First-principles data

aqueous conversion of [Ce(O2)(H2O)6]²⁺ (distorted dodecahedral, singlet, ligand bound by 2 O) to [Ce(O2)(H2O)5]²⁺ (pentagonal bipyramidal, singlet, ligand bound by 2 O), balanced by liquid water; ligand, in any protonation state: peroxide; LC-ωPBE-D3(BJ)/SMD//B3LYP-D4 with no outer waters (remark: not checked against measurements; a structure keeps a stray imaginary mode); ΔG° at 25 °C 6.8 kJ mol⁻¹
the aqueous conversion of [WO(C4H4O6)(OH)2(H2O)] (distorted octahedral, singlet, ligand bound by 1 alcohol O and 1 carboxyl O, protonated at alcohol O and carboxyl O) to [WO(C4H4O6)(OH)2] (octahedral, singlet, ligand bound by 1 alcohol O and 2 carboxyl O, protonated at alcohol O and carboxyl O), balanced by liquid water; ligand, in any protonation state: L-tartrate; LC-ωPBE-D3(BJ)/SMD//B3LYP-D4 with no outer waters (remark: not checked against measurements); ΔG° at 25 °C -0.3 kJ mol⁻¹
aqueous conversion of [Mg(C2O4)(H2O)4] (octahedral, singlet, ligand bound by 2 carboxyl O) to [Mg(C2O4)(H2O)5] (octahedral, singlet, ligand bound by 1 carboxyl O), balanced by liquid water; ligand, in any protonation state: oxalate; ωB97M-V/SMD//B3LYP-D4 with no outer waters (remark: not checked against measurements); ΔG° at 25 °C 33.0 kJ mol⁻¹
the aqueous conversion of [BiCl2(H2O)6]⁺ (dodecahedral, singlet) to [BiCl2(H2O)4]⁺ (pentagonal pyramidal, singlet), balanced by liquid water; PBE0-D3(BJ)/SMD//B3LYP-D4 with no outer waters (remark: not checked against measurements); ΔG° at 25 °C -7.7 kJ mol⁻¹